DFT results

HfN (Fm-3m), interstitial Cl, Cl takes a site of N and pushes that atom out, under 1 bar each of HCl and H2, if no compound forms | r2SCAN+rVV10 on rescaled r2SCAN geometries (remark: not checked against measurements; the small cell strains the interstitial, raising its energy) | log₁₀ c_eq (dissolved Cl atoms per host atom, T = 100 °C) -116.5 | log₁₀ c_eq (dissolved Cl atoms per host atom, T = 400 °C) -66.8 | log₁₀ c_eq (dissolved Cl atoms per host atom, T = 800 °C) -43.6